First-principles data

Cd2SSe (Pmm2), neutral Cd vacancy (site 6 of 6), 32-atom cell, from the pure elements; AM05 (remark: doubtful: it includes the strain energy of another functional's geometry); formation energy 3.4 eV
Al2Sc3YN6 (C2/m, monoclinic), neutral Al-on-Sc antisite (AlSc) (site 2 of 2), 36-atom supercell, elemental reference states; SCAN+rVV10 (remark: doubtful: it includes the strain energy of another functional's geometry); formation energy 2.1 eV
MgHgTe2 (P-4m2), neutral Te vacancy, 32-atom cell, from the pure elements; PBEsol+D3; formation energy 2.2 eV
H2MnSeO5 (C2/c, monoclinic), neutral Mn-on-Se antisite (MnSe), 36-atom supercell, elemental reference states; LDA (remark: not the ground state; doubtful: it includes the strain energy of another functional's geometry); formation energy -3.8 eV
Zn2Pt9Hf (P4/mmm, tetragonal), neutral B interstitial (B(i)), 24-atom supercell, elemental reference states; r2SCAN+SOC (remark: doubtful: it includes the strain energy of another functional's geometry); formation energy -0.1 eV
SnSi11 (P31m, trigonal), neutral O interstitial (O(i)), 36-atom supercell, Si-rich conditions; r2SCAN (remark: doubtful: it includes the strain energy of another functional's geometry); formation energy -2.9 eV
Mn2FePt2Ni7 (Cmmm), neutral Mn vacancy, 24-atom cell, from the pure elements; HSE06 (remark: doubtful: it includes the strain energy of another functional's geometry); formation energy 2.8 eV
Pd4Zr3Sb4 (P1, triclinic), neutral Pd monovacancy (VPd) (site 3 of 4), 33-atom supercell, elemental reference states; r2SCAN; formation energy 1.3 eV